Computed values

At the HSE06 level, KGa5N5H (P3m1) shows a heat of formation of -0.43 eV per atom.
According to r²SCAN, ZnAl2O4 spinel (Fd-3m) has a heat of formation of -2.90 eV per atom. Measurements on ZnAl2O4 (Fd-3m) find a formation enthalpy of -493.6 kcal/mol (gahnite, 298 K).